Computed values

Within LDA, AsSb$_{5}$ (Cm) is found to have a calculated band-gap energy of 0.00 eV.

Ag$_{8}$Ni (I4/mmm) was studied in LDA, where its electronic density of states near the Fermi level (within about 0.2 eV) equals 0.332 states/eV per atom.

Within PBEsol, TiZnCd2 (P4/mmm) (on the lattice of TiZnIn2) is found to have a bulk modulus of 80 GPa.

Rb5CuBiAs (R3m) was studied in SevenNet-l3i5 (machine-learned potential), where its VRH shear modulus G equals 2.25 GPa, its aggregate Young's modulus Y (VRH) equals 6.42 GPa, its single-crystal elastic constant C11 equals 19.98 GPa, its single-crystal elastic constant C12 equals 14.40 GPa, its single-crystal elastic constant C13 equals 7.99 GPa and its single-crystal elastic constant C33 equals 26.50 GPa.

Within HSE06+BSE, CBrN (Pmmn) (+1.6% biaxial strain in the (010) plane, other dimensions held) is found to have a binding energy E$_{bind}$ of the lowest momentum-direct exciton of 2.627 eV, a spectral position of the lowest-energy bright exciton of 3.886 eV and an index of refraction n at a wavelength of 589 nm accounting for electron-hole attraction of 1.744.

Au$_{5}$AgSb (P4/mmm) (-1.5% biaxial strain in the (100) plane) was studied in r2SCAN, where its c-axis lattice parameter equals 8.130 Å, its D$_{calc}$ equals 14.71 g/cm^3, its mean nearest-neighbour distance equals 2.864 Å, its minimum distance from Sb to its nearest neighbors equals 2.841 Å, its longest Sb–neighbour distance in the first coordination sphere equals 2.871 Å and its strain component in the direction normal to (100) equals 2.395 %.

ordered LiAl$_{0.5}$Ga$_{0.5}$Se$_{2}$ (I$\bar{4}$) was studied in r2SCAN0, where its calculated direct band gap equals 4.574 eV and its median ħω of optical transitions equals 7.945 eV.

Within PBEsol+DMFT, HfVPb3S10 (P3m1) (on the lattice of HfVSn3S10) is found to have a calculated band-gap energy of 0.00 eV.

ordered Hf$_{0.5}$Zr$_{1.5}$SnAs (P3m1) was studied in SevenNet-0 (machine-learned potential), where its bulk modulus equals 104 GPa.

Within r2SCAN, WAu$_{5}$ (P$\bar{6}$2m) is found to have a heat of formation of 0.32 eV/atom.

Within r2SCAN+D3(BJ)+SOC, a 2D slab of USbAsO$_{6}$ (+3% biaxial strain in its plane) (remark: doubtful) is found to have an electron affinity χ of 4.62 eV.

Within HSE06, ordered Si$_{0.5}$Ge$_{2.5}$N$_{4}$ (Pm) is found to have an electron effective mass of 0.30 mₑ.

TeAsI (P3m1) was studied in HSE06+D3, where its single-crystal elastic constant C33 equals 20.27 GPa, its single-crystal elastic constant C44 equals 8.97 GPa and its Poisson's ratio (Voigt–Reuss–Hill average) equals 0.215.

Within PBEsol, MgRhF6 (P3) is found to have a V/N of 12.6 Å^3/atom.

TaPt$_{3}$S$_{3}$Se$_{5}$ (P3m1) was studied in r2SCAN+D3(BJ), where its frequency of the lowest Γ-point optical mode (negative values denote imaginary frequencies) equals 17.85 cm-1.

SrPd$_{2}$In (P6$_{3}$/mmc) was studied in SevenNet-l3i5 (machine-learned potential), where its frequency of the lowest Γ-point optical mode (negative values denote imaginary frequencies) equals 34.85 cm-1.